DFT results

| formula | symmetry | system | theory | remark | result |
|---|---|---|---|---|---|
| CsRu2As2 | I4/mmm | neutral Ru interstitial, 25-atom cell | r²SCAN+rVV10 | - | DOS within ~0.4 eV of EF 0.793 states/eV per atom |
| B20 NiSi | P2₁3 | Rh-for-Ni substitution, 1 in every 16 substituted | r²SCAN | - | DOS within ~0.4 eV of EF 0.316 states/eV per atom |
| Sc4BiSe3 | I4/mmm | - | SCAN | - | DOS within ~0.4 eV of EF 0.583 states/eV per atom |
| TaPt₂S₂Se₄ | Cm | neutral S-on-Se antisite defect (site 3 of 4), 27-atom simulation cell | optB88-vdW | - | DOS within ~0.4 eV of EF 0.338 states/eV per atom |
| Pu₂Pt₂In | P4/mbm | Cd-for-In substitution, 1 in every 6 substituted | PBEsol | not the ground state | DOS within ~0.4 eV of EF 2.710 states/eV per atom; spin polarization P close to the Fermi level 79.51 %; net magnetic moment of the simulation cell (spin only) 62.41 μB; maximum local spin moment 4.718 μB |
| Ti₂AlC MAX phase | P6₃/mmc | F-for-C substitution, 1 in every 8 substituted | r²SCAN | - | DOS within ~0.4 eV of EF 0.432 states/eV per atom |
| Mg₁₄NiSn | Amm2 | - | HSE06 | - | DOS within ~0.4 eV of EF 0.331 states/eV per atom |
| Pt₁₀GeSi₄ | P1̄ | Ga-for-Si substitution (site 2 of 2), 1 in every 8 substituted | PBEsol | - | DOS within ~0.4 eV of EF 0.236 states/eV per atom |
| Sr₂Zn₂HgAl | P6̄m2 | - | SG4 | - | DOS within ~0.4 eV of EF 0.619 states/eV per atom |
| HfWSi | Pnma | Mo-for-W substitution, dopant: Mo, 25% | r²SCAN+SOC | - | DOS within ~0.4 eV of EF 0.370 states/eV per atom |
| Fe3CoPtNi3 | Fmmm | neutral Pt vacancy, 32-atom cell | r²SCAN | - | DOS within ~0.4 eV of EF 0.642 states/eV per atom; spin polarization P close to the Fermi level -58.56 %; net magnetic moment of the simulation cell (spin only) 53.31 μB; maximum local spin moment 3.203 μB |
| Ta₂Si | I4/mcm | Pd-for-Si substitution, 1 in every 8 substituted | optB88-vdW | - | DOS within ~0.4 eV of EF 0.607 states/eV per atom |